r²SCAN predicts that PtCuZn2 (space group No. 59) has a second-order elastic constant C44 of 52.3 GPa, a second-order elastic constant C55 of 19.4 GPa and a second-order elastic constant C66 of 50.3 GPa.
r²SCAN predicts that BaCaPtGa (space group Amm2) has a second-order elastic constant C44 of 16.3 GPa, a second-order elastic constant C55 of 14.6 GPa and a second-order elastic constant C66 of 17.5 GPa.
r²SCAN gives neodymium hydroxychloride (space group No. 11) a second-order elastic constant C11 of 87.6 GPa, a second-order elastic constant C12 of 42.7 GPa, a second-order elastic constant C13 of 25.7 GPa, a second-order elastic constant C22 of 137 GPa, a second-order elastic constant C23 of 49.8 GPa and a second-order elastic constant C33 of 100 GPa.
r²SCAN predicts that NbPd8Al2 (space group No. 12) has a second-order elastic constant C46 of 15.0 GPa.
r2SCAN+U predicts that Zn2CrV3O8 (space group R-3) has a second-order elastic constant C11 of 298 GPa, a second-order elastic constant C12 of 146 GPa, a second-order elastic constant C13 of 134 GPa, a second-order elastic constant C33 of 299 GPa, a second-order elastic constant C44 of 64.5 GPa and a second-order elastic constant C14 of 12.7 GPa.
r²SCAN gives Ca2GaTaO6 (space group C2/m) a second-order elastic constant C11 of 316 GPa, a second-order elastic constant C12 of 105 GPa, a second-order elastic constant C13 of 132 GPa, a second-order elastic constant C22 of 319 GPa, a second-order elastic constant C23 of 119 GPa and a second-order elastic constant C33 of 339 GPa.
r²SCAN predicts that Ca2HgO2Cl2 (space group C2/m) has a second-order elastic constant C11 of 123 GPa, a second-order elastic constant C12 of 25.5 GPa, a second-order elastic constant C13 of 35.6 GPa, a second-order elastic constant C22 of 82.2 GPa, a second-order elastic constant C23 of 32.5 GPa and a second-order elastic constant C33 of 76.6 GPa.
r2SCAN+rVV10 predicts that Ba5Bi2O2 (space group No. 123) has a second-order elastic constant C11 of 58.4 GPa, a second-order elastic constant C12 of 45.1 GPa, a second-order elastic constant C13 of 21.6 GPa, a second-order elastic constant C33 of 70.3 GPa, a second-order elastic constant C44 of 17.5 GPa and a second-order elastic constant C66 of 31.4 GPa.
r²SCAN gives Mg2ZrS4 (space group No. 63) a second-order elastic constant C11 of 204 GPa, a second-order elastic constant C12 of 39.0 GPa, a second-order elastic constant C13 of 49.2 GPa, a second-order elastic constant C22 of 131 GPa, a second-order elastic constant C23 of 47.6 GPa and a second-order elastic constant C33 of 128 GPa.
r2SCAN+rVV10 gives C8H14ClNO (space group No. 4) a second-order elastic constant C46 of 0.3 GPa.
r²SCAN gives SrLa2WO7 (space group No. 14) a second-order elastic constant C11 of 159 GPa, a second-order elastic constant C12 of 77.0 GPa, a second-order elastic constant C13 of 84.2 GPa, a second-order elastic constant C22 of 154 GPa, a second-order elastic constant C23 of 67.6 GPa and a second-order elastic constant C33 of 187 GPa.
r²SCAN predicts that BaIrIn (space group No. 12) has a second-order elastic constant C46 of 6.2 GPa.
r²SCAN gives BaCa2Au4 (space group No. 71) a second-order elastic constant C11 of 62.0 GPa, a second-order elastic constant C12 of 40.5 GPa, a second-order elastic constant C13 of 32.1 GPa, a second-order elastic constant C22 of 82.2 GPa, a second-order elastic constant C23 of 51.3 GPa and a second-order elastic constant C33 of 92.3 GPa.
r²SCAN gives Zr2Au (space group No. 12) a second-order elastic constant C46 of 3.7 GPa.
r2SCAN+rVV10 gives C12H22N2O2S2 (space group No. 2) a second-order elastic constant C11 of 23.8 GPa, a second-order elastic constant C12 of 10.0 GPa, a second-order elastic constant C13 of 7.1 GPa, a second-order elastic constant C22 of 18.7 GPa, a second-order elastic constant C23 of 6.0 GPa and a second-order elastic constant C33 of 49.3 GPa.
r²SCAN predicts that Sc3CuAg2 (space group No. 123) has a second-order elastic constant C11 of 129 GPa, a second-order elastic constant C12 of 68.7 GPa, a second-order elastic constant C13 of 75.6 GPa, a second-order elastic constant C33 of 123 GPa, a second-order elastic constant C44 of 50.5 GPa and a second-order elastic constant C66 of 43.2 GPa.